DD-r2SCAN gives the P$_\text{Hf}$ defect in baddeleyite-type HfO$_{2}$ (M$_{tot}$ = 0 μ_B at q = +1, M$_{tot}$ = 1 μ_B at q = 0, metastable state at q = 0) (remark: one charge is never the lowest (negative U); the host also self-traps holes; such values missed their lab check) an emission bandwidth at 0 K for hole capture by a center of charge 0 of 0.55 eV.